formula, system, functional, remark, electric quadrupole coupling constant C_Q of the O-17 nucleus [MHz]
low-density a-InGaZnO4 (ρ = 5.24 g/cm³), "O atom (bonded to 3 In at 2.02 to 2.10 Å), defect-free, quenched sample 4", HSE06 on r2SCAN geometries, such values missed their lab check; a learned potential made the glass, 5.04